K2MoO2(P2O7) in C2/c by r²SCAN shifted to the HSE06 gap -> long-wavelength limit of the optical refractive index n_∞ 1.71, ε_inf 2.92, real refractive index (589 nm) 1.74, optical anisotropy Δn in the long-wavelength limit 0.023, birefringence at 589 nm 0.020, Abbe number V_d 30
K2CdNpSe4 in #10 by r²SCAN+rVV10 shifted to the HSE06 gap -> long-wavelength limit of the optical refractive index n_∞ 2.38, ε_inf 5.67, real refractive index (589 nm) 2.67, optical anisotropy Δn in the long-wavelength limit 0.196, birefringence at 589 nm 0.370, optical absorption edge at 1 μm⁻¹ (direct transitions only) 2.09 eV
K2Co3Se4 in Fmmm by r²SCAN shifted to the HSE06 gap -> long-wavelength limit of the optical refractive index n_∞ 2.66, ε_inf 7.07, real refractive index (589 nm) 3.18, optical anisotropy Δn in the long-wavelength limit 0.274, birefringence at 589 nm 0.510, optical absorption edge at 1 μm⁻¹ (direct transitions only) 2.28 eV
NiHfSnS3 in #63 by r²SCAN+rVV10 shifted to the HSE06 gap -> long-wavelength limit of the optical refractive index n_∞ 3.75, ε_inf 14.0, real refractive index (589 nm) 4.68, optical anisotropy Δn in the long-wavelength limit 0.459, birefringence at 589 nm 0.937, optical absorption edge at 1 μm⁻¹ (direct transitions only) 0.55 eV
CsTcH2F8 in #2 by r²SCAN shifted to the HSE06 gap -> long-wavelength limit of the optical refractive index n_∞ 1.53, ε_inf 2.33, real refractive index (589 nm) 1.55, optical anisotropy Δn in the long-wavelength limit 0.080, birefringence at 589 nm 0.100, optical absorption edge at 1 μm⁻¹ (direct transitions only) 2.36 eV
CuPd3O8 in #12 by r²SCAN+rVV10 shifted to the HSE06 gap -> long-wavelength limit of the optical refractive index n_∞ 3.46, ε_inf 12.0, real refractive index (589 nm) 3.24, optical anisotropy Δn in the long-wavelength limit 0.771, birefringence at 589 nm 1.429, optical absorption edge at 1 μm⁻¹ (direct transitions only) 1.08 eV
Na3PaSn2Se6 in #12 by r²SCAN+rVV10 shifted to the HSE06 gap -> long-wavelength limit of the optical refractive index n_∞ 2.78, ε_inf 7.70, real refractive index (589 nm) 3.23, optical anisotropy Δn in the long-wavelength limit 0.392, birefringence at 589 nm 0.713, optical absorption edge at 1 μm⁻¹ (direct transitions only) 2.11 eV
AgPb2PaS5 in #36 by r²SCAN shifted to the HSE06 gap+SOC -> long-wavelength limit of the optical refractive index n_∞ 2.87, ε_inf 8.25, real refractive index (589 nm) 3.30, optical anisotropy Δn in the long-wavelength limit 0.243, birefringence at 589 nm 0.352, optical absorption edge at 1 μm⁻¹ (direct transitions only) 2.15 eV
Fr2Fe3F8 in #12 by r²SCAN+U shifted to the HSE06 gap -> long-wavelength limit of the optical refractive index n_∞ 1.53, ε_inf 2.35, real refractive index (589 nm) 1.55, optical anisotropy Δn in the long-wavelength limit 0.014, birefringence at 589 nm 0.015, Abbe number V_d 58
NaLiNi(PO4)F in #14 by r²SCAN+U shifted to the HSE06 gap -> long-wavelength limit of the optical refractive index n_∞ 1.61, ε_inf 2.58, real refractive index (589 nm) 1.62, optical anisotropy Δn in the long-wavelength limit 0.007, birefringence at 589 nm 0.008, Abbe number V_d 68
K3GaBi2 in #72 by r²SCAN+rVV10 shifted to the HSE06 gap -> long-wavelength limit of the optical refractive index n_∞ 3.20, ε_inf 10.2, real refractive index (589 nm) 3.33, optical anisotropy Δn in the long-wavelength limit 0.288, birefringence at 589 nm 0.937, optical absorption edge at 1 μm⁻¹ (direct transitions only) 0.75 eV
Rb3Fe2S4 in Pnma by r²SCAN+rVV10 shifted to the HSE06 gap -> long-wavelength limit of the optical refractive index n_∞ 2.11, ε_inf 4.46, real refractive index (589 nm) 2.30, optical anisotropy Δn in the long-wavelength limit 0.315, birefringence at 589 nm 0.515, optical absorption edge at 1 μm⁻¹ (direct transitions only) 2.50 eV
InGaN2 in Pmc21 by r²SCAN shifted to the HSE06 gap -> long-wavelength limit of the optical refractive index n_∞ 2.43, ε_inf 5.91, real refractive index (589 nm) 2.62, optical anisotropy Δn in the long-wavelength limit 0.025, birefringence at 589 nm 0.106, optical absorption edge at 1 μm⁻¹ (direct transitions only) 1.68 eV
KTbMgBr6 in P-31c by r²SCAN+rVV10 shifted to the HSE06 gap -> long-wavelength limit of the optical refractive index n_∞ 1.77, ε_inf 3.12, real refractive index (589 nm) 1.80, optical anisotropy Δn in the long-wavelength limit 0.020, birefringence at 589 nm 0.023, Abbe number V_d 32
Pd2GeO6 in #12 by r²SCAN+rVV10 shifted to the HSE06 gap -> long-wavelength limit of the optical refractive index n_∞ 2.56, ε_inf 6.55, real refractive index (589 nm) 2.73, optical anisotropy Δn in the long-wavelength limit 0.580, birefringence at 589 nm 0.669, Abbe number V_d 12
Rb2Cu2US4 in #12 by r²SCAN shifted to the HSE06 gap -> long-wavelength limit of the optical refractive index n_∞ 2.32, ε_inf 5.36, real refractive index (589 nm) 2.52, optical anisotropy Δn in the long-wavelength limit 0.302, birefringence at 589 nm 0.472, optical absorption edge at 1 μm⁻¹ (direct transitions only) 2.58 eV